Simulation summary

crystal  space group  case  functional  remark  directionally averaged hole effective mass (harmonic mean) [m_e]
C<sub>24</sub>H<sub>16</sub>F<sub>4</sub>I<sub>2</sub>N<sub>2</sub>  P-1, triclinic  uniaxial strain ∥ [010]: +2.4%, transverse dimensions constant  MS-PBEl  doubtful  3.515